First-principles data

Li2Mn2GaTe5 (C2), (100) surface / r2SCAN (remark: perhaps lowered by a distortion) / surface formation energy 0.30 J m⁻²
1T-Sc2CCl2 (P-3m1), (0001) surface / r²SCAN+rVV10 / surface formation energy 0.13 J m⁻²
monoclinic MnAg2CO2F6 (C2/m, No. 12), (20-1) slab / r2SCAN / surface formation energy 0.23 J m⁻²
orthorhombic SbF3 (Ama2, No. 40), (120) slab / r2SCAN / surface formation energy 0.25 J m⁻²
NaCaP (P4/nmm), (211) surface / r2SCAN / surface formation energy 0.58 J m⁻²
trigonal InAgSe2 (P3m1, No. 156), (11-20) slab / r²SCAN+rVV10 / surface formation energy 0.41 J m⁻²
monoclinic Mo4As3 (C2/m, No. 12), (10-1) slab / r2SCAN / surface formation energy 1.14 J m⁻²
rhombohedral MnCa2BaPHF4 (R3m, No. 160), (11-20) slab / r2SCAN / surface formation energy 0.63 J m⁻²
cubic W4Si3 (I-43d, No. 220), (321) slab / r2SCAN / surface formation energy 2.16 J m⁻²
pyrochlore Lu2Ge2O7 (Fd-3m), (110) surface / r2SCAN (remark: may be polar) / surface formation energy 1.78 J m⁻²
tetragonal In2FeCu3Te6 (P-4m2, No. 115), (103) slab / r²SCAN+rVV10 (remark: may be polar) / surface formation energy 0.49 J m⁻²
Mn2TeCl2 (Ibam), (011) surface / r²SCAN+rVV10 / surface formation energy 0.31 J m⁻²